PBEsol run on Y2Mn2Ga2B [C2/m, No. 12] finished: density of states within about 0.2 eV of the Fermi level = 0.602 states/eV per atom
rev-vdW-DF2 run on MgIr2Si2 [Pmmn, No. 59] finished: density of states within about 0.2 eV of the Fermi level = 0.280 states/eV per atom
r²SCAN run on Sc3RuCo2Ga3 [P-62m, No. 189] finished: density of states within about 0.2 eV of the Fermi level = 0.783 states/eV per atom, spin polarisation near the Fermi level = -29.58 %
rev-vdW-DF2 run on Ga5N4Sb [R3m, No. 160], ε_biax = -0.5% in the (0001) plane finished: density of states within about 0.2 eV of the Fermi level = 0.133 states/eV per atom, energy relative to the unstrained cell = 0.758 meV/atom, mean in-plane stress, positive in tension = -1.581 GPa
optB86b-vdW run on VFeIrNi [Pmmm], +1% biaxial strain in the (001) plane, other dimensions held (remark: doubtful) finished: density of states within about 0.2 eV of the Fermi level = 0.637 states/eV per atom, mean Fermi velocity = 3.163 10⁵ m/s, spin polarisation near the Fermi level = -39.69 %, largest spin moment on one atom = 2.029 μB
PBEsol run on BaPb [P-1, No. 2], at the lattice parameters of BaGa finished: density of states within about 0.2 eV of the Fermi level = 0.493 states/eV per atom
r²SCAN run on Ag2TlFeS4 [I-4, No. 82], at the lattice parameters of Ag2TlInS4 finished: density of states within about 0.2 eV of the Fermi level = 0.129 states/eV per atom, spin polarisation near the Fermi level = 21.66 %, largest spin moment on one atom = 3.714 μB
PBEsol run on La4Al3Ga [C2/m, No. 12] finished: density of states within about 0.2 eV of the Fermi level = 0.494 states/eV per atom, shear modulus (Hill average) = 34.60 GPa, Young's modulus (Hill average) = 86.33 GPa, Poisson's ratio (Hill average) = 0.247, longitudinal speed of sound in a polycrystal = 4.204 km/s, transverse speed of sound in a polycrystal = 2.436 km/s
PBEsol run on TiIrCoPt [F-43m, No. 216] finished: density of states within about 0.2 eV of the Fermi level = 1.485 states/eV per atom, mean Fermi velocity = 1.889 10⁵ m/s, spin polarisation near the Fermi level = -38.44 %, largest spin moment on one atom = 1.258 μB
LDA run on B4N2PSb [Cm, No. 8], ε_biax = -3% in the (100) plane finished: density of states within about 0.2 eV of the Fermi level = 0.103 states/eV per atom
r²SCAN run on Pt2GeSi [P4/nmm], on the lattice of Ni2GeSi finished: density of states within about 0.2 eV of the Fermi level = 0.096 states/eV per atom
mBEEF run on Zr2NiAu3 [P4mm, No. 99] finished: density of states within about 0.2 eV of the Fermi level = 0.332 states/eV per atom
PBEsol+SOC run on LaNiGe [P6_3/mmc, No. 194] finished: density of states within about 0.2 eV of the Fermi level = 1.062 states/eV per atom
MS2 run on HfNb3Mo3Al [R3, No. 146] (remark: doubtful: the average over energy may be far from the value at the Fermi level itself, and can even change the other way) finished: density of states within about 0.2 eV of the Fermi level = 0.609 states/eV per atom
PBEsol run on HfZrMo2N4 [R3m, No. 160] finished: density of states within about 0.2 eV of the Fermi level = 0.580 states/eV per atom
optB88-vdW run on Sc2InS [R3m, No. 160] finished: density of states within about 0.2 eV of the Fermi level = 0.599 states/eV per atom, mean Fermi velocity = 3.389 10⁵ m/s
optPBE-vdW run on Sr4Zn3Si [Pmm2] finished: density of states within about 0.2 eV of the Fermi level = 0.785 states/eV per atom
PBEsol run on W2Ru5Ni [Amm2, No. 38], ε_biax = +2% in the (001) plane, all other strains zero (remark: doubtful: the average over energy may be far from the value at the Fermi level itself, and can even change the other way) finished: density of states within about 0.2 eV of the Fermi level = 0.734 states/eV per atom
vdW-DF-cx run on Co3Sb [Pm-3m, No. 221] finished: density of states within about 0.2 eV of the Fermi level = 1.378 states/eV per atom, mean Fermi velocity = 1.398 10⁵ m/s, shear modulus (Hill average) = 114.6 GPa, Young's modulus (Hill average) = 291.2 GPa, elastic constant C11 = 323.0 GPa, elastic constant C12 = 155.9 GPa
r2SCAN-L run on CsRbNbCl4Br2 [I-4m2, No. 119] finished: density of states within about 0.2 eV of the Fermi level = 1.271 states/eV per atom
r²SCAN run on RuNiCu [Imm2, No. 44], +2.4% strain along [010], no Poisson relaxation finished: density of states within about 0.2 eV of the Fermi level = 1.464 states/eV per atom, mean Fermi velocity = 2.087 10⁵ m/s, energy relative to the unstrained cell = 5.545 meV/atom, uniaxial stress, positive in tension = 6.258 GPa
PBEsol run on Tl2WBr6 [Fm-3m, No. 225] finished: density of states within about 0.2 eV of the Fermi level = 0.987 states/eV per atom, shear modulus (Hill average) = 9.01 GPa, Young's modulus (Hill average) = 23.70 GPa, elastic constant C11 = 28.96 GPa, elastic constant C12 = 17.64 GPa, elastic constant C44 = 12.30 GPa
LDA run on CoNiAl2 [Pmma] finished: density of states within about 0.2 eV of the Fermi level = 0.556 states/eV per atom
LAK run on CrB-type vanadium monoboride, -1.5% uniaxial strain parallel to [100] finished: density of states within about 0.2 eV of the Fermi level = 0.282 states/eV per atom, mean Fermi velocity = 4.268 10⁵ m/s